Simulation summary

When aqueous-phase acid hydrolysis by H3O⁺ of the Si–O linkage in tin silicate modeled as the cluster SiF3-OSn(OH)3 (3 further explicit waters, etchant at 1 mol/L, an alternative to the lowest path found, associative path) is calculated with ωB97M-V/SMD//B3LYP-D4 (remark: this method missed its lab check; the metal has fewer neighbors than in many solids, so may react far more easily than its film; the metal may hold too few waters; forms with a further bridge, which can be much lower, were left out), the Gibbs free energy of activation ΔG‡ at 25 °C for the greatest climb from the reactants or any previously reached minimum is 46.5 kJ/mol.